## Pd8ZnBi2 in C2/m
DFT (r2SCAN) results
PDOS(EF) of palladium 4d orbitals per eV per atom of Pd: 0.32
PDOS(EF) of zinc 3d orbitals per eV per atom of Zn: 0.008
PDOS(EF) of bismuth 6s orbitals per eV per atom of Bi: 0.065
PDOS(EF) of bismuth 6p orbitals per eV per atom of Bi: 0.47

## HfAuZn2 in F-43m
DFT (r2SCAN) results
V/N: 16.6 Å³/atom

## LiMnTeO6 in P312
DFT (r2SCAN) results
interband contribution to ε2 at 3 eV: 1.7
interband contribution to ε2 at 5 eV: 4.3

## La5CoSi2 in Pbam
DFT (r2SCAN) results
⟨q_Bader⟩(La): 1.10 e
⟨q_Bader⟩(Co): -1.69 e
⟨q_Bader⟩(Si): -1.90 e

## Ca2BiS in R-3m
r2SCAN+rVV10 results
density of states at the Fermi level: 0.34 per eV per atom

## InSn4Te5 in R-3m
r2SCAN+rVV10 results
reflectivity (450 nm): 66 %
reflectivity (550 nm): 74 %
reflectivity (633 nm): 73 %
reflectivity (650 nm): 73 %

## SrAl3 in P6_3/mmc
DFT (r2SCAN) results
distance between nearest aluminum atoms: 2.74 Å
minimum Sr–Al interatomic distance: 3.34 Å

## Mg5Al2Sb6 in Pbam
r2SCAN+rVV10 results
PDOS(EF) of aluminum 3p orbitals per eV per atom of Al: 0.019
PDOS(EF) of antimony 5s orbitals per eV per atom of Sb: 0.003
PDOS(EF) of antimony 5p orbitals per eV per atom of Sb: 0.10

## K4Sm3TbTe8 in R-3m
r2SCAN+rVV10 shifted to the HSE06 gap results
remark: 4f levels left out
calculated absorption edge offset above Eg: 0.84 eV
lowest photon energy with direct absorption coefficient α_dir ≥ 10 μm⁻¹: 2.81 eV
direct optical absorption coefficient α at λ = 589 nm: 0.017 per μm
limiting efficiency of a 0.5-micrometre-thick solar cell based on the direct absorption spectrum: 6.3 %

## Y4Bi2PSe in P2/m
r2SCAN+rVV10 results
interband ε2 averaged over 800–2500 nm: 4.9

## RbAg2PSeS3 in Cm
DFT (r2SCAN) results
hole effective mass at 4 degrees from the direction perpendicular to the bc plane: 0.55 m_e
hole effective mass along b: 0.62 m_e
hole eff. mass (4° from c): 0.75 m_e

## CsNaCuAs in P2_1/m
r2SCAN+rVV10 results
⟨V_Bader⟩(Cs): 40.6 Å³
⟨V_Bader⟩(Na): 11.2 Å³
⟨V_Bader⟩(Cu): 21.7 Å³
⟨V_Bader⟩(As): 43.2 Å³

## Cs3Cr2I9 in P6_3/mmc
r2SCAN+U+rVV10 results
B/G: 1.93
longitudinal speed of sound: 2.18 km/s
transverse speed of sound: 1.21 km/s
average acoustic velocity: 1.34 km/s
Debye temperature θD: 117 K
glass limit of κ_lat: 0.22 W m⁻¹ K⁻¹

## PbH4Se in Cmcm
r2SCAN+rVV10 results
in-plane me*: 0.22 m_e
electron density-of-states effective mass: 3.1 m_e
conduction band effective density of states Nc at 300 K: 1.4e+20 per cm³
energy difference between the first and second conduction bands: 0.00 eV
hole eff. mass: 1.3 m_e
effective mass of holes within the layers: 1.0 m_e

## La3BiO4Cl4 in Amm2
r2SCAN + spin-orbit coupling results
Eg (r2SCAN+SOC): 3.72 eV

## YScNiRu in P4mm
DFT (r2SCAN) results
ρλ product along the least favorable axis: 24.6 ×10⁻¹⁶ Ω m²

## CsPuSnSe3 in P2_1/m
r2SCAN+rVV10 results
average electron effective mass: 4.90 m_e

## type-V clathrate Si in P63/mmc
DFT (r2SCAN) results
⟨V_Bader⟩(Si): 22.0 Å³

## NdNiGa4 in Cmcm
DFT (r2SCAN) results
unscreened Drude plasma frequency ħω_p: 4.57 eV
minimum principal-axis bare plasma energy ħω_p,min: 3.49 eV
energy of the lowest-lying plasmon: 14.27 eV
LSPR quality factor −ε′/ε″ (λ = 633 nm): 0.14
solar absorptance at zero transmittance: 36 %
daylight transmittance of a 10 nm film: 17 %

## Ag2ScSn3Se6 in C2/m
DFT (r2SCAN) results
L*: 71
a* (CIELAB colour): 0.00
yellowness (b*): -3
CIELAB chroma C*: 4

## CoRhPd in Cmcm
DFT (r2SCAN) results
reflectivity (450 nm): 70 %
reflectivity (550 nm): 68 %
reflectivity (633 nm): 69 %
reflectivity (650 nm): 70 %

## C6H3ONCl4 in P-1
r2SCAN+rVV10 results
energy above the convex hull: 235 meV atom⁻¹
E_coh: 4.61 eV/atom
theoretical density: 1.86 g/cm^3

## ordered Rb0.5K0.5AlCl4 in R-3
r2SCAN+rVV10 results
minimum Al–Cl interatomic distance: 2.14 Å
minimum K–Cl interatomic distance: 3.15 Å
minimum Rb–Cl interatomic distance: 3.45 Å

## ErCd2 in P6/mmm
DFT (r2SCAN) results
elastic stiffness constant C11: 135 GPa
elastic stiffness constant C12: 43.2 GPa
elastic stiffness constant C13: 41.3 GPa
elastic stiffness constant C33: 78.6 GPa
elastic stiffness constant C44: 32.1 GPa

## Bi3Te4O10Cl5 in C2/m
r2SCAN+rVV10 results
in-plane me*: 0.51 m_e
electron density-of-states effective mass: 1.7 m_e
conduction band effective density of states Nc at 300 K: 5.7e+19 per cm³
energy difference between the first and second conduction bands: 0.64 eV
hole eff. mass: 2.3 m_e
effective mass of holes within the layers: 1.5 m_e

## SrN2Br2 in C2/m
r2SCAN+rVV10 results
⟨q_Bader⟩(Sr): 1.59 e
⟨q_Bader⟩(N): -0.01 e
⟨q_Bader⟩(Br): -0.79 e

## MgNiCo3O8 in R-3m
r2SCAN+U results
depth of the opposite-spin VBM below the overall VBM: 0.29 eV
fully spin-polarised energy range at the bottom of the conduction band: 0.14 eV

## Ca2Al(SO4)2ClF2·4H2O in I4/m
DFT (r2SCAN) results
B/G: 1.87
longitudinal speed of sound: 5.78 km/s
transverse speed of sound: 3.23 km/s
average acoustic velocity: 3.59 km/s
Debye temperature θD: 479 K
glass limit of κ_lat: 1.4 W m⁻¹ K⁻¹

## Ba2BiTeO6 in Fm-3m
DFT (r2SCAN) results
elastic stiffness constant C11: 242 GPa
elastic stiffness constant C12: 67.2 GPa
elastic stiffness constant C44: 43.6 GPa

## cubic perovskite CsYbF3 in Pm-3m
DFT (r2SCAN) results
Drude plasma frequency: 0.87 eV
Fermi velocity vF (rms): 1.53 ×10⁵ m/s
interconnect figure of merit ρλ: 224 ×10⁻¹⁶ Ω m²

## LaYSi in P4/nmm
DFT (r2SCAN) results
PDOS(EF) of lanthanum 5d orbitals per eV per atom of La: 0.54
PDOS(EF) of lanthanum 4f orbitals per eV per atom of La: 0.076
PDOS(EF) of yttrium 4d orbitals per eV per atom of Y: 0.70
PDOS(EF) of silicon 3p orbitals per eV per atom of Si: 0.14

## Mn2Ni3Ga in P-3m1
DFT (r2SCAN) results
density of states at the Fermi level: 0.74 per eV per atom